crystal  system  theory  remark  result
the reaction Hf(NH)Cl2* + H* → Hf(NH)Cl* + HCl* on Hf/N-terminated HfN(100)  -  r²SCAN+rVV10//rev-vdW-DF2  the same calculation in rev-vdW-DF2 missed its lab check; the path's real top is probably higher; a lower minimum lies just before the saddle; only an estimate, as no saddle converged; a reactant or product has no intact minimum  reaction barrier referenced to the separately adsorbed reactants 3.29 eV
conversion of adsorbed Ir(CH2CHCH2)3 and adsorbed oxygen into adsorbed Ir(CH2CHCH2)2(CH2CHCH) and adsorbed OH on Ir(100)  -  r²SCAN+rVV10//rev-vdW-DF2  the same calculation in rev-vdW-DF2 missed its lab check; a lower path, on which other bonds change too, may exist  reaction barrier referenced to the separately adsorbed reactants 0.27 eV
reaction TiCl4* + SiH3* → TiCl3* + SiH3Cl* on Si/Ti-terminated C54-TiSi2(131) (axes a < b < c)  -  optB88-vdW//rev-vdW-DF2  the same calculation in rev-vdW-DF2 missed its lab check; the saddle has no imaginary mode on a rigid slab; the barrier may be too low, as DFT didn't follow the whole path  reaction barrier referenced to the separately adsorbed reactants 1.28 eV
reaction SiH4* + F* → SiH3* + HF* on Rh(111) precovered with 11.9 F per nm²  surface cell area 1.01 nm²  optB88-vdW//rev-vdW-DF2  the same calculation in rev-vdW-DF2 missed its lab check on clean surfaces' barriers; it may split as it lands; a lower path, on which other bonds change too, may exist  reaction barrier referenced to the separately adsorbed reactants 0.97 eV
reaction Ru(C6H6)(chd)* + O* → Ru(C6H6)* + cyclo[CH(O)CH2CH2CHCHCH]* on Ru(10-15) precovered with 5.9 O per nm²  1.69 nm² cell, chd: 1,3-cyclohexadiene  RPBE//rev-vdW-DF2  the layer rearranges into a higher form than its reference, and a lower one may exist; an adsorbate's ring lies on the surface, and has nearly left its metal; the barrier may be far too high, as the path may not begin at the reactant's lowest pose; the search may have missed a lower arrangement of the layer; the barrier may be too low, as DFT didn't follow the whole path; a lower path may have been missed; DFT didn't follow the whole path  reaction barrier referenced to the separately adsorbed reactants 1.79 eV
Si2H6* + I* → SiH3SiH2* + HI* over the Mo/Si-terminated (110) face of tetragonal MoSi2  -  optB88-vdW//rev-vdW-DF2  the same calculation in rev-vdW-DF2 missed its lab check; an adsorbate has partly split  reaction barrier referenced to the separately adsorbed reactants 1.16 eV
the reaction Ni(CH2CHCH2)2* + H* → Ni(CH2CHCH2)* + CH3CHCH2* on Ni/Si-terminated NiSi(111) precovered with 2.6 H per nm²  1.16 nm² cell  r²SCAN+rVV10//rev-vdW-DF2  the same calculation in rev-vdW-DF2 missed its lab check on clean surfaces' barriers; the layer rearranges into a higher form than its reference, and a lower one may exist  reaction barrier referenced to the separately adsorbed reactants 0.70 eV; TS energy shift, covered minus clean surface, gas-referenced 0.35 eV
the reaction AlCl* + H* → Al* + HCl* on Al/Cu-terminated η2-CuAl(001) (axes b < c < a)  -  r²SCAN+rVV10//rev-vdW-DF2  the same calculation in rev-vdW-DF2 missed its lab check  reaction barrier referenced to the separately adsorbed reactants 1.86 eV
the reaction HfBr4* + SiCl3* → HfBr3* + SiBrCl3* on Si-terminated HfSi(210) (axes b < c < a)  -  r²SCAN+rVV10//rev-vdW-DF2  the same calculation in rev-vdW-DF2 missed its lab check; only an estimate, as no saddle converged; the top lies below the separated reactants or products  reaction barrier referenced to the separately adsorbed reactants 1.93 eV
reaction RuCl4* + H* → RuCl3* + HCl* on Al-terminated RuAl(100) precovered with 16.7 H per nm²  surface cell area 1.07 nm²  RPBE//rev-vdW-DF2  the layer rearranges into a higher form than its reference, and a lower one may exist; it may split as it lands; the barrier may be too high, as the path starts above the reactants' lowest state; only an estimate, as no saddle converged; further bonds break past the saddle  reaction barrier referenced to the separately adsorbed reactants 4.05 eV
the reaction NbBr5* + Si* → NbBr4* + SiBr* on Si-terminated NbSi2(10-12) precovered with 13.7 Si per nm²  1.53 nm² cell  r²SCAN+rVV10//rev-vdW-DF2  the same calculation in rev-vdW-DF2 missed its lab check on clean surfaces' barriers; the surface itself rearranges; the layer has a lower arrangement that the search missed  reaction barrier referenced to the separately adsorbed reactants 1.05 eV
reaction H2O* + O* → 2 OH* on Al/Cu-terminated θ-CuAl2(101)  -  r²SCAN+rVV10//rev-vdW-DF2  the same calculation in rev-vdW-DF2 missed its lab check  reaction barrier referenced to the separately adsorbed reactants 0.09 eV
*CoCl2 + *SiH3 → *CoCl + *SiH3Cl on the mixed Co/Si-terminated CoSi2(110) surface  -  optB88-vdW//rev-vdW-DF2  the same calculation in rev-vdW-DF2 missed its lab check; further bonds break past the saddle  reaction barrier referenced to the separately adsorbed reactants 1.04 eV
reaction Al(CH3)3Cl* + ZrCl3* → Al(CH3)2Cl* + Zr(CH3)Cl3* on D0₂₃-structured ZrAl3(110) with Al termination  -  rev-vdW-DF2  this method missed its lab check; the path's real top is probably higher; only an estimate, as no saddle converged  reaction barrier referenced to the separately adsorbed reactants 0.13 eV
Al(CH3)3F* + WF5* → Al(CH3)2F* + W(CH3)F5* on W(110)  -  r²SCAN+rVV10//rev-vdW-DF2  the same calculation in rev-vdW-DF2 missed its lab check; a pose with a barely broken bond is lower; a lower path, on which other bonds change too, may exist; the path's real top is probably higher; a lower minimum lies just before the saddle; only an estimate, as no saddle converged; further bonds break past the saddle  reaction barrier referenced to the separately adsorbed reactants 0.74 eV
reaction Ni(CH2CHCH2)(Cp)* + H* → Ni(Cp)* + CH3CHCH2* on Ni-terminated δ-Ni2Si(100) (axes b < a < c) precovered with 7.6 H per nm²  surface cell area 1.05 nm²  r²SCAN+rVV10//rev-vdW-DF2  the same calculation in rev-vdW-DF2 missed its lab check on clean surfaces' barriers; the layer rearranges into a higher form than its reference, and a lower one may exist; an adsorbate's ring lies on the surface, and has nearly left its metal; the barrier may be too low, as DFT didn't follow the whole path; DFT didn't follow the whole path  reaction barrier referenced to the separately adsorbed reactants 0.87 eV
reaction ZrCpCl3* + Si* → ZrCpCl2* + SiCl* on Si-terminated ZrSi2(021) (axes c < a < b)  -  rev-vdW-DF2  this method missed its lab check  reaction barrier referenced to the separately adsorbed reactants 0.54 eV
reaction MoCl5* + Al* → MoCl4* + AlCl* on Mo(321) precovered with 5.4 Al per nm²  surface cell area 1.11 nm²  RPBE//rev-vdW-DF2  it may split as it lands; the top lies below the separated reactants or products  reaction barrier referenced to the separately adsorbed reactants -0.03 eV
reaction TiF4* + H* → TiF3* + HF* on Al-terminated γ-TiAl(110) precovered with 8.8 H per nm²  surface cell area 1.37 nm²  RPBE//rev-vdW-DF2  a lower path, on which other bonds change too, may exist; only an estimate, as no saddle converged  reaction barrier referenced to the separately adsorbed reactants 2.41 eV; TS energy shift, covered minus clean surface, gas-referenced -0.16 eV
the reaction MoCl4* + Si* → MoCl3* + SiCl* on Si-terminated Mo5Si3(110)  -  r²SCAN+rVV10//rev-vdW-DF2  the same calculation in rev-vdW-DF2 missed its lab check; a bond is so stretched that an adsorbate may be little more than its pieces; the barrier may be far too high, as the path may not begin at the reactant's lowest pose; the path may not begin at the reactant's pose  reaction barrier referenced to the separately adsorbed reactants 0.94 eV
reaction Al(CH3)3I* + Cu* → Al(CH3)2I* + Cu(CH3)* on Cu(111)  -  optB88-vdW//rev-vdW-DF2  the same calculation in rev-vdW-DF2 missed its lab check; an adsorbate has partly split; the path may rise further; only an estimate, as no saddle converged  reaction barrier referenced to the separately adsorbed reactants 0.47 eV
the reaction ScCp2Cl* + H* → ScCpCl* + CpH* on Al/Sc-terminated Al3Sc(111) precovered with 10.3 H per nm²  2.03 nm² cell  RPBE//rev-vdW-DF2  only an estimate, as no saddle converged  reaction barrier referenced to the separately adsorbed reactants 1.90 eV
reaction Co(tmeda)Cl* + AlH3Cl* → CoH(tmeda)Cl* + AlH2Cl* on Al/Co-terminated CoAl(110)  tmeda: tetramethylethylenediamine  rev-vdW-DF2  this method missed its lab check; a lower minimum lies just before the saddle; only an estimate, as no saddle converged; the top lies below the separated reactants or products  reaction barrier referenced to the separately adsorbed reactants -0.01 eV
step SiF* + H* → HF* + Si* on the (111) facet of Pt  -  optB88-vdW//rev-vdW-DF2  the same calculation in rev-vdW-DF2 missed its lab check  reaction barrier referenced to the separately adsorbed reactants 2.07 eV